| Compound | Space group | Theory | Result | measured |
|---|---|---|---|---|
| CsKSn2Sb2 | P3m1 | r²SCAN+rVV10 shifted to the HSE06 gap | static refractive index n(0) 3.23; ε∞ 10.4; refractive index at 589 nm 4.03; birefringence Δn at long wavelengths 0.391; birefringence value (Δn) at λ = 589 nm 1.191; energy at which direct absorption first reaches 1 per micrometre 1.00 eV | - |
| SrMgUO5 | C2/c | r²SCAN shifted to the HSE06 gap | static refractive index n(0) 1.88; ε∞ 3.52; refractive index at 589 nm 1.92; birefringence Δn at long wavelengths 0.045; birefringence value (Δn) at λ = 589 nm 0.040; Abbe number (νd) 31 | - |
| monoclinic NaNiZr2F11 (sodium nickel zirconium fluoride) | C2/m, No. 12 | r²SCAN+U shifted to the HSE06 gap | static refractive index n(0) 1.49; ε∞ 2.23; refractive index at 589 nm 1.51; birefringence Δn at long wavelengths 0.030; birefringence value (Δn) at λ = 589 nm 0.033; Abbe number (νd) 68 | - |
| monoclinic Cs4CuAgP2 (cesium copper silver phosphide) | C2/m, No. 12 | r²SCAN+rVV10 shifted to the HSE06 gap | static refractive index n(0) 2.54; ε∞ 6.46; refractive index at 589 nm 3.17; birefringence Δn at long wavelengths 0.298; birefringence value (Δn) at λ = 589 nm 0.961; energy at which direct absorption first reaches 1 per micrometre 1.78 eV | - |
| orthorhombic samarium monoaluminate | Pnma, No. 62 | r²SCAN shifted to the HSE06 gap | static refractive index n(0) 1.96; ε∞ 3.83; refractive index at 589 nm 1.98; birefringence Δn at long wavelengths 0.033; birefringence value (Δn) at λ = 589 nm 0.035; Abbe number (νd) 55 | - |
| monoclinic Rb3Pm2DyO6 (rubidium promethium dysprosium oxide) | C2/m, No. 12 | r²SCAN shifted to the HSE06 gap | static refractive index n(0) 1.85; ε∞ 3.41; refractive index at 589 nm 1.88; birefringence Δn at long wavelengths 0.075; birefringence value (Δn) at λ = 589 nm 0.081; Abbe number (νd) 38 | - |
| monoclinic KCd2RhF8 (potassium cadmium rhodium fluoride) | P2/m, No. 10 | r²SCAN shifted to the HSE06 gap | static refractive index n(0) 1.58; ε∞ 2.51; refractive index at 589 nm 1.60; birefringence Δn at long wavelengths 0.034; birefringence value (Δn) at λ = 589 nm 0.037; Abbe number (νd) 45 | - |
| monoclinic Be2H2LiP | P21/m, No. 11 | r²SCAN shifted to the HSE06 gap | static refractive index n(0) 2.19; ε∞ 4.80; refractive index at 589 nm 2.29; birefringence Δn at long wavelengths 0.142; birefringence value (Δn) at λ = 589 nm 0.177; Abbe number (νd) 18 | - |
| hexagonal At2Sn | P63mc, No. 186 | r²SCAN+rVV10 shifted to the HSE06 gap | static refractive index n(0) 2.95; ε∞ 8.69; refractive index at 589 nm 3.53; birefringence Δn at long wavelengths 0.001; birefringence value (Δn) at λ = 589 nm 0.130; energy at which direct absorption first reaches 1 per micrometre 1.90 eV | - |
| orthorhombic Ba2InS5Sb | Cmc21, No. 36 | r²SCAN+rVV10 shifted to the HSE06 gap | static refractive index n(0) 2.59; ε∞ 6.72; refractive index at 589 nm 2.85; birefringence Δn at long wavelengths 0.198; birefringence value (Δn) at λ = 589 nm 0.296; energy at which direct absorption first reaches 1 per micrometre 2.49 eV | - |
| Cs2PtBr4 | P4/mmm | r²SCAN+rVV10 shifted to the HSE06 gap | static refractive index n(0) 1.77; ε∞ 3.15; refractive index at 589 nm 1.82; birefringence Δn at long wavelengths 0.169; birefringence value (Δn) at λ = 589 nm 0.194; Abbe number (νd) 26 | - |
| monoclinic Rb2V3F8 (rubidium vanadium fluoride) | C2/m, No. 12 | r²SCAN+U shifted to the HSE06 gap | static refractive index n(0) 1.47; ε∞ 2.15; refractive index at 589 nm 1.48; birefringence Δn at long wavelengths 0.006; birefringence value (Δn) at λ = 589 nm 0.007; Abbe number (νd) 60 | - |
| triclinic C5K2N8O9 | P-1, No. 2 | r²SCAN shifted to the HSE06 gap | static refractive index n(0) 1.81; ε∞ 3.29; refractive index at 589 nm 1.89; birefringence Δn at long wavelengths 0.289; birefringence value (Δn) at λ = 589 nm 0.315; Abbe number (νd) 14 | - |
| Na6BaO4 | P42/nmc | r²SCAN shifted to the HSE06 gap | static refractive index n(0) 1.71; ε∞ 2.93; refractive index at 589 nm 1.77; birefringence Δn at long wavelengths 0.024; birefringence value (Δn) at λ = 589 nm 0.027; Abbe number (νd) 17 | - |
| monoclinic K3In2RhO6 (potassium indium rhodium oxide) | C2/m, No. 12 | r²SCAN shifted to the HSE06 gap | static refractive index n(0) 2.00; ε∞ 4.00; refractive index at 589 nm 2.05; birefringence Δn at long wavelengths 0.144; birefringence value (Δn) at λ = 589 nm 0.169; Abbe number (νd) 24 | - |
| monoclinic H12N6NiO4 | C2/m, No. 12 | r²SCAN+U+rVV10 shifted to the HSE06 gap | static refractive index n(0) 1.63; ε∞ 2.66; refractive index at 589 nm 1.65; birefringence Δn at long wavelengths 0.252; birefringence value (Δn) at λ = 589 nm 0.277; Abbe number (νd) 37 | H12N6NiO4 (phase not stated): refractive index = 1.491 (least principal value) |
| monoclinic YCrTiO6 (yttrium chromium titanium oxide) | Cc, No. 9 | r²SCAN+U shifted to the HSE06 gap | static refractive index n(0) 2.34; ε∞ 5.47; refractive index at 589 nm 2.60; birefringence Δn at long wavelengths 0.236; birefringence value (Δn) at λ = 589 nm 0.340; energy at which direct absorption first reaches 1 per micrometre 2.36 eV | - |
| monoclinic CdBe2F6 (cadmium beryllium fluoride) | C2/c, No. 15 | r²SCAN shifted to the HSE06 gap | static refractive index n(0) 1.39; ε∞ 1.94; refractive index at 589 nm 1.40; birefringence Δn at long wavelengths 0.010; birefringence value (Δn) at λ = 589 nm 0.011; Abbe number (νd) 100 | - |
| orthorhombic K2PbF4 (potassium lead fluoride) | Pbam, No. 55 | r²SCAN shifted to the HSE06 gap | static refractive index n(0) 1.56; ε∞ 2.44; refractive index at 589 nm 1.58; birefringence Δn at long wavelengths 0.021; birefringence value (Δn) at λ = 589 nm 0.022; Abbe number (νd) 41 | - |
| orthorhombic As3Ba3OTa | Pnma, No. 62 | r²SCAN+rVV10 shifted to the HSE06 gap | static refractive index n(0) 2.69; ε∞ 7.23; refractive index at 589 nm 3.53; birefringence Δn at long wavelengths 0.348; birefringence value (Δn) at λ = 589 nm 0.939; energy at which direct absorption first reaches 1 per micrometre 1.84 eV | - |
| orthorhombic B2BiCaGaO7 | Cmm2, No. 35 | r²SCAN shifted to the HSE06 gap + spin-orbit coupling | static refractive index n(0) 1.99; ε∞ 3.96; refractive index at 589 nm 2.04; birefringence Δn at long wavelengths 0.065; birefringence value (Δn) at λ = 589 nm 0.074; Abbe number (νd) 26 | - |
| rhombohedral Cs4MnF6 (cesium manganese fluoride) | R-3c, No. 167 | r²SCAN+U shifted to the HSE06 gap | static refractive index n(0) 1.53; ε∞ 2.35; refractive index at 589 nm 1.54; birefringence Δn at long wavelengths 0.000; birefringence value (Δn) at λ = 589 nm 0.000; Abbe number (νd) 71 | - |
| orthorhombic MgC2O4·2H2O | Fddd, No. 70 | r²SCAN+rVV10 shifted to the HSE06 gap | static refractive index n(0) 1.53; ε∞ 2.33; refractive index at 589 nm 1.54; birefringence Δn at long wavelengths 0.234; birefringence value (Δn) at λ = 589 nm 0.251; Abbe number (νd) 57 | - |
| triclinic Br8H2OsRb | P-1, No. 2 | r²SCAN+rVV10 shifted to the HSE06 gap | static refractive index n(0) 2.32; ε∞ 5.38; refractive index at 589 nm 2.48; birefringence Δn at long wavelengths 0.252; birefringence value (Δn) at λ = 589 nm 0.884; energy at which direct absorption first reaches 1 per micrometre 1.63 eV | - |